First-principles data

formula	system	functional	site-projected magnetic moment of the Fe (atomic spheres) at 137.11 fs [Bohr magnetons]	site-projected magnetic moment of the Fe (atomic spheres) at 170.74 fs [Bohr magnetons]
bare Fe(100)	recoil ejection of Fe from the surface, kick along the outward normal to the Fe atom, which has 9 Fe-Fe bonds to the surface and is outermost, 0.65 nm² cell at 0 K, one trajectory after a recoil of 5.865 eV	r2SCAN molecular dynamics	3.61	3.63